Computed values

At the r2SCAN level, a (010) slab of RuTiO4 (space group Cmmm, orthorhombic) (remark: on (010), next to O) shows a dissociative chemisorption energy of H2 with fragments on neighbouring sites at the r²SCAN level of -1.81 eV.
According to r2SCAN, a (11-21) slab of GaCoHf (space group P-62m, hexagonal) (remark: on the HfCo side of (11−21), next to Co and Hf) has a dissociative chemisorption energy of H2 with fragments on neighbouring sites at the r²SCAN level of -1.91 eV.
At the r2SCAN level, a (010) slab of Mg7Tm (space group Cmcm, orthorhombic) (remark: on (010), next to Mg) shows a dissociative chemisorption energy of H2 with fragments on neighbouring sites at the r²SCAN level of 0.07 eV.
At the r2SCAN level, a (01-15) slab of AlCo2Fe2 (space group R-3m, rhombohedral) (remark: on (01−15), next to Co and Fe) shows a dissociative chemisorption energy of H2 with fragments on neighbouring sites at the r²SCAN level of -1.25 eV.
According to r2SCAN, a (100) slab of BeZnSi2N4 (space group I-4, tetragonal) (remark: on (100), next to Si and Zn) has a dissociative chemisorption energy of H2 with fragments on neighbouring sites at the r²SCAN level of -0.75 eV.
According to r2SCAN, a (10-14) slab of Nb3O (space group R-3c, rhombohedral) (remark: on (10−14), next to Nb) has a dissociative chemisorption energy of H2 with fragments on neighbouring sites at the r²SCAN level of -1.95 eV.
According to r2SCAN, the (10-11) surface of ScZr (space group P-6m2) (remark: on the Zr side of (10−11), next to Sc and Zr) has a dissociative chemisorption energy of H2 with fragments on neighbouring sites at the r²SCAN level of -1.78 eV.
According to r2SCAN, the (001) surface of ScVGe (space group I4/mmm) (remark: on (001), next to Sc) has a dissociative chemisorption energy of H2 with fragments on neighbouring sites at the r²SCAN level of 0.32 eV.
At the r2SCAN level, the (100) surface of Ca6BiO8 (space group Fm-3m) (remark: on the Ca4O3 side of (100), nearest to O) shows a dissociative chemisorption energy of H2 with fragments on neighbouring sites at the r²SCAN level of 0.27 eV.
At the r2SCAN level, a (001) slab of orthorhombic distrontium germanide (remark: on (001), next to Ge and Sr) shows a dissociative chemisorption energy of H2 with fragments on neighbouring sites at the r²SCAN level of -0.71 eV.
At the r2SCAN level, a (10-11) slab of Co2La (space group P6/mmm, hexagonal) (remark: on (10−11), next to Co and La) shows a dissociative chemisorption energy of H2 with fragments on neighbouring sites at the r²SCAN level of -1.35 eV.
At the r2SCAN level, a (10-11) slab of Pd4Sb3Te5 (space group R3, rhombohedral) (remark: on the Te side of (10−11), next to Pd and Te) shows a dissociative chemisorption energy of H2 with fragments on neighbouring sites at the r²SCAN level of 0.80 eV.
At the r2SCAN level, a (100) slab of Ti2Pb3O7 (space group Cmc2_1, orthorhombic) (remark: on (100), next to O and Pb) shows a dissociative chemisorption energy of H2 with fragments on neighbouring sites at the r²SCAN level of 0.66 eV.
At the r2SCAN level, a (001) slab of IrNi2Nb (space group Cmcm, orthorhombic) (remark: on (001), next to Ir, Nb and Ni) shows a dissociative chemisorption energy of H2 with fragments on neighbouring sites at the r²SCAN level of -1.33 eV.
At the r2SCAN level, the (01-12) surface of Li2Mg2Cu (space group R-3m) (remark: on (01−12), next to Cu) shows a dissociative chemisorption energy of H2 with fragments on neighbouring sites at the r²SCAN level of -0.61 eV.
According to r2SCAN, a (001) slab of Tc2Mg5 (space group I4/mmm, tetragonal) (remark: on the first side of (001), next to Mg and Tc) has a dissociative chemisorption energy of H2 with fragments on neighbouring sites at the r²SCAN level of -0.42 eV.